DFT results

Compound & Symmetry & Case & Functional & Electron work function [eV] \\
\hline
V$_2$Ti$_2$C$_3$ & R$\bar{3}$m, rhombohedral & (0001) facet & r2SCAN+rVV10 & 4.72 \\
Zr$_3$AlN$_2$ & P6$_3$/mmc, hexagonal & (10$\bar{1}$0) facet & r2SCAN+rVV10 & 3.37 \\
Pt$_5$TaTi$_2$ & Ibam, orthorhombic & (101) facet & r2SCAN & 4.79 \\
Nb$_3$NiS$_6$ & P6$_3$22, hexagonal & (0001) facet & r2SCAN & 4.95 \\
CaRh2Si2 & I4/mmm & (001) surface & r2SCAN & 2.42 \\
Bi$_2$Au$_2$Ca$_3$ & Cmmm, orthorhombic & (151) facet & r2SCAN & 3.51 \\
Co$_3$Se$_4$ & C2/m, monoclinic & (30$\bar{1}$) facet & r2SCAN & 4.84 \\
Al$_4$Zr$_5$ & P6$_3$/mcm, hexagonal & (30$\bar{3}$4) facet & r2SCAN & 3.95 \\
Sc$_5$S$_6$ & C2/m, monoclinic & (131) facet & r2SCAN+rVV10 & 3.17 \\
HfZrTc2 & Fm-3m & (210) surface & r2SCAN & 3.89 \\
BaAg3Zn2 & P6/mmm & (11-20) surface & r2SCAN+rVV10 & 3.64 \\
Zr4RuPd & P4/mmm & (110) surface & r2SCAN & 3.85 \\
niccolite (NiAs) & - & (10$\bar{1}$0) facet, nonmagnetic calculation & r2SCAN & 4.93 \\
Zn$_2$PdBa$_3$ & C2/m, monoclinic & (201) facet & r2SCAN & 2.50 \\
W$_2$Nb$_3$Ta$_8$ & P$\bar{1}$, triclinic & (210) facet & r2SCAN & 4.76 \\
RuNi$_3$Si$_2$ & Pmc2$_1$, orthorhombic & (010) facet, nonmagnetic calculation & r2SCAN & 4.92 \\
Ti$_4$GeSi$_7$ & I2$_1$2$_1$2$_1$, orthorhombic & (012) facet & r2SCAN & 4.29 \\
Mo$_2$ThGe$_2$C & P4/mmm, tetragonal & (103) facet & r2SCAN+rVV10 & 3.84 \\
AgLaSb$_2$ & P4/nmm, tetragonal & (112) facet & r2SCAN & 4.13 \\
CeRh3B2 & P6/mmm & (11-22) surface & r2SCAN & 3.61 \\
CuIrHf & Cmcm, orthorhombic & (112) facet & r2SCAN & 3.71 \\
Ga$_4$Y$_3$ & Immm, orthorhombic & (001) facet & r2SCAN & 2.66 \\
IrNb$_2$ & P4$_2$/mnm, tetragonal & (100) facet & r2SCAN+rVV10 & 4.58 \\
TaRaSe$_3$ & P6$_3$/mmc, hexagonal & (10$\bar{1}$0) facet & r2SCAN+rVV10 & 3.01 \\